Simulation summary

We ran LDA on orthorhombic In3Al2ScY2N8 (space group Cmm2, #35) (remark: doubtful: it includes the strain energy of another functional's geometry) and found that its formation energy referenced to the Cmm2 phases of Y2Sc3In3N8 and Y2Al3In3N8 is 114.2 meV/atom.
When a (0001)-oriented alpha-Ga2O3 surface (t_film = 4.5 Å) is calculated with GGA-PBE, the E_vac − E_VBM is 6.24 eV.